DFT results

* AgCa₅ in P4/mmm, no. 123: PET-OMAD-S (machine-learned potential) (remark: without LO-TO splitting) top optical phonon 169 cm-1
* Mn3ReO6 in P21/c: PET-OMat-S (machine-learned potential) (remark: not the ground state; without LO-TO splitting) top optical phonon 715 cm-1
* CoNi₃Pt₂ in Cm, no. 8: EAM (force field) (remark: without LO-TO splitting) top optical phonon 281 cm-1
* ScPd2Ga in P63/mmc: GGA-PBEsol (remark: without LO-TO splitting) top optical phonon 217 cm-1
* Hf3Zr3AuSb2 in P-62m: PET-OMat-S (machine-learned potential) (remark: without LO-TO splitting) top optical phonon 188 cm-1
* Au2SnSb in R-3m: GGA-PBEsol (remark: without LO-TO splitting) top optical phonon 121 cm-1
* ordered GaTe₀.₅Se₀.₅ in C2/m, no. 12: rVV10 (remark: without LO-TO splitting) top optical phonon 275 cm-1
* ordered Hf₀.₅Ti₁.₅CN in R3m, no. 160: MACE-MPA-0 (machine-learned potential) (remark: without LO-TO splitting) top optical phonon 670 cm-1
* CoIrSiTi in F4̄3m, no. 216: GGA-PBEsol (remark: not the ground state; without LO-TO splitting) top optical phonon 296 cm-1
* ordered MgSn₀.₅Si₀.₅As₂ in I4̄, no. 82: GGA-PBEsol (remark: without LO-TO splitting) top optical phonon 377 cm-1
* At₂FLa in R3m, no. 160: rVV10 (remark: without LO-TO splitting) top optical phonon 244 cm-1
* Zr4NiGa in P4/mcc: GGA-PBEsol (remark: without LO-TO splitting) top optical phonon 242 cm-1
* RbScO2 in I-42d: GGA-PBEsol (remark: without LO-TO splitting) top optical phonon 728 cm-1
* Al₃Co₂Pt in P4/mmm, no. 123: MACE-MPA-0 (machine-learned potential) (remark: doubtful: it relaxed to a cell whose proportions differ from the given one's by over 8%; without LO-TO splitting) top optical phonon 348 cm-1
* Pt3Ni7 in Pmm2: EAM (force field) (remark: without LO-TO splitting) top optical phonon 289 cm-1
* CaIrInGa2Al in Pmma: SevenNet-l3i5 (machine-learned potential) (remark: without LO-TO splitting) top optical phonon 405 cm-1
* F₆SnSr in Fm3̄m, no. 225: PBEsol+D3(BJ) (remark: without LO-TO splitting) top optical phonon 597 cm-1
* PtSe₈Sn₂Zr in C2, no. 5: rVV10 (remark: without LO-TO splitting) top optical phonon 220 cm-1
* P₂RuSc₆ in P6̄2m, no. 189: GGA-PBEsol (remark: without LO-TO splitting) top optical phonon 298 cm-1
* GeS₄Sc₅ in I4/m, no. 87: GGA-PBEsol (remark: without LO-TO splitting) top optical phonon 320 cm-1
* Ag₆SnSr₂ in P3̄m1, no. 164: PET-MAD-S 1.6 (machine-learned potential) (remark: without LO-TO splitting) top optical phonon 148 cm-1
* Co₂Ge₂Y in P4/nmm, no. 129: GGA-PBEsol (remark: without LO-TO splitting) top optical phonon 295 cm-1
* Al₃Co₂Pd in P4/mmm, no. 123: SevenNet-l3i5 (machine-learned potential) (remark: without LO-TO splitting) top optical phonon 341 cm-1
* BaCaZn in I4mm, no. 107: GGA-PBEsol (remark: without LO-TO splitting) top optical phonon 146 cm-1
* HfVO4 in C2/m: GGA-PBEsol (remark: without LO-TO splitting) top optical phonon 871 cm-1
* Cu₃La₂O₆Y in C2/m, no. 12: GGA-PBEsol (remark: without LO-TO splitting) top optical phonon 681 cm-1
* AlGa₃N₆Sc₂ in Cmmm, no. 65: GGA-PBEsol (remark: without LO-TO splitting) top optical phonon 698 cm-1
* BiGa₂Sn₂ in I4/mmm, no. 139: PET-OMat-S (machine-learned potential) (remark: without LO-TO splitting) top optical phonon 138 cm-1
* AgCl₆CuTl₂ in I4/mmm, no. 139: SevenNet-0 (machine-learned potential) (remark: without LO-TO splitting) top optical phonon 287 cm-1
* CuLaO₃ in Pbcm, no. 57: GGA-PBEsol (remark: without LO-TO splitting) top optical phonon 663 cm-1
* CoCuSn₂ in P6̄m2, no. 187: PET-OMat-S (machine-learned potential) (remark: without LO-TO splitting) top optical phonon 222 cm-1
* V9Ir in C2/m: MACE-MPA-0 (machine-learned potential) (remark: without LO-TO splitting) top optical phonon 259 cm-1